{"formula": "AlN", "sg": "Fm-3m", "case": "+0.8% biaxial strain in the (111) plane", "xc": "DFT-r2SCAN", "E_strained − E_unstrained [meV per atom]": 2.378, "direction-averaged in-plane stress σ_ip (positive for tension) [GPa]": 5.986}
{"formula": "WMoS4", "case": "sheet, +1.5% biaxial strain in its plane", "xc": "PET-OMAD-S (machine-learned potential)", "E_strained − E_unstrained [meV per atom]": 6.869, "average in-plane stress σ_2D (+ tensile, − compressive) [N/m]": 2.494}
{"formula": "Hg2ZnTe3", "sg": "C2", "case": "+1% biaxial strain in the (001) plane", "xc": "RPBE+D3", "E_strained − E_unstrained [meV per atom]": 0.771, "direction-averaged in-plane stress σ_ip (positive for tension) [GPa]": 0.407}
{"formula": "CoSb3 skutterudite", "case": "ε = +1.5% along [111], all other strain components zero", "xc": "DFT-PBE", "E_strained − E_unstrained [meV per atom]": 2.398, "applied uniaxial stress (σ > 0 for tension) [GPa]": 2.191}
{"formula": "wurtzite AlSb", "sg": "#186", "case": "[0001] axis strained uniaxially by -1.5%", "xc": "revPBE+D3(BJ)", "E_strained − E_unstrained [meV per atom]": 2.230, "applied uniaxial stress (σ > 0 for tension) [GPa]": -1.689}
{"formula": "ScIn2GaN4", "sg": "Cmmm", "case": "-1.2% biaxial strain in the (001) plane", "xc": "CHGNet 0.3.0+D3(BJ) (machine-learned potential)", "E_strained − E_unstrained [meV per atom]": 2.341, "direction-averaged in-plane stress σ_ip (positive for tension) [GPa]": -2.935}
{"formula": "Nb2Ta3N5", "sg": "#38", "case": "under biaxial strain of +1% in the (001) plane, other dimensions fixed", "xc": "PET-OMAD-S (machine-learned potential)", "E_strained − E_unstrained [meV per atom]": 4.858, "direction-averaged in-plane stress σ_ip (positive for tension) [GPa]": 7.287}
{"formula": "Hf3Si3N8", "sg": "R3", "case": "+1% uniaxial strain along [1-100]", "xc": "DFT-PBEsol", "E_strained − E_unstrained [meV per atom]": 0.570, "applied uniaxial stress (σ > 0 for tension) [GPa]": 1.676}
{"formula": "Ni2Co2GeSi3", "sg": "#6", "case": "+2.4% (001) biaxial strain", "xc": "PET-OMat-S (machine-learned potential)", "E_strained − E_unstrained [meV per atom]": 11.14, "direction-averaged in-plane stress σ_ip (positive for tension) [GPa]": 5.828}
{"formula": "HgMgS2", "sg": "#160", "case": "-1.2% (0001) biaxial strain", "xc": "DFT-PBEsol", "E_strained − E_unstrained [meV per atom]": 2.130, "direction-averaged in-plane stress σ_ip (positive for tension) [GPa]": -1.187}
{"formula": "RbAgCuBr4", "sg": "P42/mmc", "case": "+2% biaxial strain in the (100) plane, other dimensions held", "xc": "PET-OMat-S (machine-learned potential)", "E_strained − E_unstrained [meV per atom]": 3.163, "direction-averaged in-plane stress σ_ip (positive for tension) [GPa]": 0.654}
{"formula": "NiCoRuSi6", "sg": "#156", "case": "-1.5% (0001) biaxial strain", "xc": "PET-OMat-S (machine-learned potential)", "E_strained − E_unstrained [meV per atom]": 2.737, "direction-averaged in-plane stress σ_ip (positive for tension) [GPa]": -2.225}
{"formula": "AlInP2", "sg": "#115", "case": "[001] axis strained uniaxially by +1%", "xc": "PBEsol+D3(BJ)", "E_strained − E_unstrained [meV per atom]": 0.472, "applied uniaxial stress (σ > 0 for tension) [GPa]": 0.668}
{"formula": "Zn3MgO4", "sg": "#156", "case": "[0001] axis strained uniaxially by -1%", "xc": "rigid-ion Morse (force field)", "E_strained − E_unstrained [meV per atom]": 0.281, "applied uniaxial stress (σ > 0 for tension) [GPa]": -0.740}
{"formula": "ZnMgNF", "sg": "#187", "case": "under biaxial strain of -3% in the (0001) plane, other dimensions fixed", "xc": "SevenNet-0 (machine-learned potential)", "E_strained − E_unstrained [meV per atom]": 23.11, "direction-averaged in-plane stress σ_ip (positive for tension) [GPa]": -10.69}
{"formula": "WSeTe", "case": "isolated sheet, both in-plane lattice constants changed by -1.2%", "xc": "Stillinger-Weber (force field)", "E_strained − E_unstrained [meV per atom]": 3.852, "average in-plane stress σ_2D (+ tensile, − compressive) [N/m]": -1.579}